Computed values

Mg2Co5AlB2 in P4/mbm | r2SCAN | principal component of the electric field gradient at the magnesium site: -0.44 ×10²¹ V/m² | electric field gradient asymmetry η at the magnesium nucleus: 0.13 | absolute value of eQV_zz/h at the magnesium nucleus: 2.10 MHz | position of the highest-frequency peak in the magnesium NQR spectrum: 0.627 MHz | principal component of the electric field gradient at the aluminum site: 0.53 ×10²¹ V/m² | electric field gradient asymmetry η at the aluminum nucleus: 0.00
SrCoGa in P4/nmm | r2SCAN+rVV10 | principal component of the electric field gradient at the strontium site: -0.33 ×10²¹ V/m² | electric field gradient asymmetry η at the strontium nucleus: 0.00 | absolute value of eQV_zz/h at the strontium nucleus: 2.40 MHz | position of the highest-frequency peak in the strontium NQR spectrum: 0.400 MHz | principal component of the electric field gradient at the cobalt site: 3.37 ×10²¹ V/m² | electric field gradient asymmetry η at the cobalt nucleus: 0.00
La₁₂Co₆Sn in Im-3 | r2SCAN | principal component of the electric field gradient at the lanthanum site: 7.14 ×10²¹ V/m² | electric field gradient asymmetry η at the lanthanum nucleus: 0.84 | absolute value of eQV_zz/h at the lanthanum nucleus: 35.6 MHz | position of the highest-frequency peak in the lanthanum NQR spectrum: 7.05 MHz | principal component of the electric field gradient at the cobalt site: -3.82 ×10²¹ V/m² | electric field gradient asymmetry η at the cobalt nucleus: 0.03
Ga4SnSb2Se in I-42m | r2SCAN+rVV10 | principal component of the electric field gradient at the antimony site: 2.27 ×10²¹ V/m² | electric field gradient asymmetry η at the antimony nucleus: 0.00 | absolute value of eQV_zz/h at the antimony nucleus: 29.7 MHz | position of the highest-frequency peak in the antimony NQR spectrum: 8.92 MHz | principal component of the electric field gradient at the selenium site: 0.83 ×10²¹ V/m² | electric field gradient asymmetry η at the selenium nucleus: 0.00
C₁₆H₂₀CoN₁₄ in P-1 | r2SCAN+rVV10 | principal component of the electric field gradient at the cobalt site: 16.7 ×10²¹ V/m² | electric field gradient asymmetry η at the cobalt nucleus: 0.60 | absolute value of eQV_zz/h at the cobalt nucleus: 169 MHz | position of the highest-frequency peak in the cobalt NQR spectrum: 34.9 MHz
Zr₆CoZn₅ in Immm | r2SCAN | principal component of the electric field gradient at the cobalt site: 0.11 ×10²¹ V/m² | electric field gradient asymmetry η at the cobalt nucleus: 0.86 | absolute value of eQV_zz/h at the cobalt nucleus: 1.13 MHz | position of the highest-frequency peak in the cobalt NQR spectrum: 0.224 MHz
LiAgPdF₆ in P-31c | r2SCAN | principal component of the electric field gradient at the fluorine site: 20.4 ×10²¹ V/m² | electric field gradient asymmetry η at the fluorine nucleus: 0.24
Hf₂O in Pnnm | r2SCAN | principal component of the electric field gradient at the hafnium site: 7.68 ×10²¹ V/m² | electric field gradient asymmetry η at the hafnium nucleus: 0.78 | absolute value of eQV_zz/h at the hafnium nucleus: 626 MHz | position of the highest-frequency peak in the hafnium NQR spectrum: 126 MHz | principal component of the electric field gradient at the oxygen site: 1.11 ×10²¹ V/m² | electric field gradient asymmetry η at the oxygen nucleus: 0.65
Zn3Al in C2/m | r2SCAN | principal component of the electric field gradient at the aluminum site: -0.81 ×10²¹ V/m² | electric field gradient asymmetry η at the aluminum nucleus: 0.00 | absolute value of eQV_zz/h at the aluminum nucleus: 2.88 MHz | position of the highest-frequency peak in the aluminum NQR spectrum: 0.864 MHz
NbCoRu₂ in P4/mmm | r2SCAN | principal component of the electric field gradient at the niobium site: -0.39 ×10²¹ V/m² | electric field gradient asymmetry η at the niobium nucleus: 0.06 | absolute value of eQV_zz/h at the niobium nucleus: 2.99 MHz | position of the highest-frequency peak in the niobium NQR spectrum: 0.498 MHz | principal component of the electric field gradient at the cobalt site: 3.26 ×10²¹ V/m² | electric field gradient asymmetry η at the cobalt nucleus: 0.24
La₂BiSb in R-3m | r2SCAN+rVV10 | principal component of the electric field gradient at the lanthanum site: 0.01 ×10²¹ V/m² | principal component of the electric field gradient at the bismuth site: 0.42 ×10²¹ V/m² | electric field gradient asymmetry η at the bismuth nucleus: 0.00 | absolute value of eQV_zz/h at the bismuth nucleus: 4.31 MHz | position of the highest-frequency peak in the bismuth NQR spectrum: 0.719 MHz | principal component of the electric field gradient at the antimony site: -0.28 ×10²¹ V/m²
BaSnO₃ (barium metastannate) in C2/c | r2SCAN | principal component of the electric field gradient at the barium site: 5.67 ×10²¹ V/m² | electric field gradient asymmetry η at the barium nucleus: 0.86 | absolute value of eQV_zz/h at the barium nucleus: 32.4 MHz | position of the highest-frequency peak in the barium NQR spectrum: 18.1 MHz